First-principles data

KCeAgTe<sub>3</sub> [P2<sub>1</sub>/m, no. 11] by HSE06 => calculated energy band gap 0.8 eV
FrRb<sub>2</sub>At<sub>3</sub> [P-3m1, no. 164] by HSE06 => calculated energy band gap 3.9 eV
Rb<sub>2</sub>PuBr<sub>4</sub> [C2/m, no. 12] by HSE06 => calculated energy band gap 0.9 eV
Na<sub>4</sub>BaSi<sub>2</sub>Se<sub>6</sub> [C2, no. 5] by HSE06 => calculated energy band gap 3.5 eV
RbErP<sub>2</sub>O<sub>7</sub> [P2<sub>1</sub>/c, no. 14] by HSE06 (remark: 4f levels left out) => calculated energy band gap 6.9 eV
Sc2CuAgSn2 [P3m1] by r2SCAN => calculated energy band gap 0.0 eV
dilead trioxide (Pb<sub>2</sub>O<sub>3</sub>) [Pnma, no. 62] by HSE06 => calculated energy band gap 1.1 eV
Cs2RbCa2F7 [I4/mmm] by HSE06 => calculated energy band gap 8.3 eV
La<sub>6</sub>PtSe<sub>2</sub>S<sub>3</sub> [C2/m, no. 12] by r2SCAN+rVV10 => calculated energy band gap 0.0 eV
Ag2RuF6 [No. 136] by HSE06 => calculated energy band gap 2.2 eV
Sc<sub>2</sub>AsS [P6<sub>3</sub>/mmc, no. 194] by r2SCAN => calculated energy band gap 0.0 eV
La<sub>2</sub>Ni<sub>2</sub>Al [Cmmm, no. 65] by r2SCAN => calculated energy band gap 0.0 eV